r2SCAN+D3(BJ) run on arsenic triselenide [No. 164], sheet, thickness of 3 layers finished: average electron effective mass = 0.11 m_0